Simulation summary

r²SCAN predicts that Li3NdSb2 (space group P-3m1) has a bulk elastic modulus of 45 GPa.
r²SCAN gives W2OsB2 (space group Pnnm) a bulk elastic modulus of 365 GPa.
r²SCAN gives henmilite (Ca2Cu[B(OH)4]2(OH)4) (space group P-1) a bulk elastic modulus of 43 GPa.
r²SCAN predicts that Ti6Mn5Co (space group Immm) has a bulk elastic modulus of 95 GPa.
r2SCAN+rVV10 predicts that Sb2OSe2 (space group C2/m) has a bulk elastic modulus of 30 GPa.
r²SCAN gives YAl11 (space group I41/amd) a bulk elastic modulus of 83 GPa.
r²SCAN predicts that Rb2Sn2O3 (space group R-3m) has a bulk elastic modulus of 30 GPa.
r²SCAN gives Sc6BiSb2As3 (space group C2/m) a bulk elastic modulus of 79 GPa.